Within rVV10, Ge1 Pb1 Se2 Sn2 Te2 (Pm) (remark: without LO-TO splitting) is found to have a highest optical phonon frequency at Γ of 173 cm⁻¹.
SrBa2Zn2Ga2 (R-3m) was studied in DFT (PBEsol) (remark: without LO-TO splitting), where its highest optical phonon frequency at Γ equals 169 cm⁻¹.